First-principles data

We ran DFT (PBEsol) on tetragonal MgPd4PtSe in P4/mmm (wavelength: 633, thickness: 10) and found that its b* is 6, its chroma C* is 6, its total solar absorptance of a smooth, flat surface is 36 %, its visible light transmittance of a film 10 nm thick is 24 %, its bandwidth of hyperbolic dispersion is 0.00 eV and its reflectance contrast between polarisations at 633 nm is 3 points.
We ran r2SCAN+rVV10 on trigonal ScBr2 in P-3m1 (wavelength: 633, thickness: 10) and found that its b* is 5, its chroma C* is 29, its total solar absorptance of a smooth, flat surface is 61 %, its visible light transmittance of a 10 nm thick film is 96 % and its bandwidth of hyperbolic dispersion is 1.57 eV.
We ran DFT (r2SCAN) on orthorhombic Li3Pd3InGe5 in Pbam (wavelength: 800, thickness: 10) and found that its b* is 3, its chroma C* is 3, its total solar absorptance of a smooth, flat surface is 36 %, its visible light transmittance of a film 10 nm thick is 19 %, its bandwidth of hyperbolic dispersion is 0.00 eV and its reflectance contrast between polarisations at 800 nm is 5 points.
We ran DFT (PBEsol) on CaMgPb2 in Fm-3m (wavelength: 555, thickness: 10) and found that its b* is 9, its chroma C* is 15, its total solar absorptance of a smooth, flat surface is 24 %, its visible light transmittance of a film 10 nm thick is 46 %, its bandwidth of hyperbolic dispersion is 0.00 eV and its reflectance contrast between polarisations at 555 nm is 0 points.
When Pt3CuAl8 in I4/mmm (wavelength: 532, thickness: 10) is calculated with DFT (r2SCAN), the b* is 27, the chroma C* is 28, the total solar absorptance of a smooth, flat surface is 18 %, the visible light transmittance of a film 10 nm thick is 55 %, the bandwidth of hyperbolic dispersion is 0.00 eV and the reflectance contrast between polarisations at 532 nm is 0 points.
We ran DFT (PBEsol) on MgNiB in Pnma (wavelength: 250, thickness: 10) and found that its b* is 14, its chroma C* is 14, its total solar absorptance of a smooth, flat surface is 41 %, its visible light transmittance of a film 10 nm thick is 28 %, its bandwidth of hyperbolic dispersion is 0.00 eV and its reflectance contrast between polarisations at 250 nm is 10 points.
When o-MAX TiMo2AlC2 (wavelength: 633, thickness: 10) is calculated with DFT (PBEsol), the b* is -1, the chroma C* is 2, the total solar absorptance of a smooth, flat surface is 48 %, the visible light transmittance of a film 10 nm thick is 26 %, the bandwidth of hyperbolic dispersion is 0.00 eV and the reflectance contrast between polarisations at 633 nm is 1 points.
We ran DFT (PBEsol) on cubic Mg2PtCd in Fm-3m (wavelength: 633, thickness: 10) and found that its b* is 5, its chroma C* is 6, its total solar absorptance of a smooth, flat surface is 23 %, its visible light transmittance of a film 10 nm thick is 24 %, its bandwidth of hyperbolic dispersion is 0.00 eV and its reflectance contrast between polarisations at 633 nm is 0 points.
When trigonal Sn2As12P7 in P-3 (wavelength: 633, thickness: 10) is calculated with DFT (r2SCAN), the b* is -2, the chroma C* is 2, the total solar absorptance of a smooth, flat surface is 57 %, the visible light transmittance of a film 10 nm thick is 26 %, the bandwidth of hyperbolic dispersion is 0.00 eV and the reflectance contrast between polarisations at 633 nm is 9 points.
We ran DFT (PBEsol) on trigonal CaMg7B2 in P3m1 (wavelength: 564, thickness: 10) and found that its b* is 1, its chroma C* is 2, its total solar absorptance of a smooth, flat surface is 13 %, its visible light transmittance of a film 10 nm thick is 33 %, its bandwidth of hyperbolic dispersion is 0.00 eV and its reflectance contrast between polarisations at 564 nm is 2 points.
We ran DFT (r2SCAN) on tetragonal Cu3S2 in P-421m (wavelength: 633, thickness: 200) and found that its b* is -8, its chroma C* is 9, its total solar absorptance of a smooth, flat surface is 68 %, its visible light transmittance of a film 200 nm thick is 5 %, its bandwidth of hyperbolic dispersion is 0.00 eV and its reflectance contrast between polarisations at 633 nm is 0 points.
We ran DFT (PBEsol) on hexagonal BaPd3Pt2 in P6/mmm (wavelength: 633, thickness: 10) and found that its b* is 4, its chroma C* is 5, its total solar absorptance of a smooth, flat surface is 36 %, its visible light transmittance of a film 10 nm thick is 22 %, its bandwidth of hyperbolic dispersion is 0.00 eV and its reflectance contrast between polarisations at 633 nm is 16 points.